Calculated properties

We ran HSE06-D3(BJ)//r2SCAN+rVV10 on a neutral Sn atom on Si's site in clean Si(001)-2×1, with its top two layers of Ge (2.36 nm² cell) (remark: r2SCAN+rVV10 missed its lab check) and found that its segregation energy to the 3rd atomic layer from the 9th, between the dimer rows (negative = energetically favored) is -0.27 eV, its E_seg, 9th → 4th layer, between dimer rows (negative if favorable) is -0.16 eV, its fourth-layer segregation energy under a dimer row, referenced to the ninth layer, negative if favourable is 0.06 eV and its ΔE(9→6), negative when favorable is -0.03 eV.